According to r²SCAN on HSE06 geometries, a complex of an oxygen vacancy defect and substitutional lanthanum on the zirconium site in baddeleyite (zirconium oxide) (charge +2, spin 1/2, on the O site with 3 Zr at a mean 2.09 Å, about C1 symmetry, nucleus: Zr with 7 O at 2.04 to 2.62 Å, 2.62 Å from the atom with the most spin) (remark: the isotropic part lacks core polarization; in a test radical the isotropic part was over 25% off the all-electron value) has a ⁹¹Zr dipolar hyperfine term T (A∥ = a_iso + 2T) of -0.26 MHz.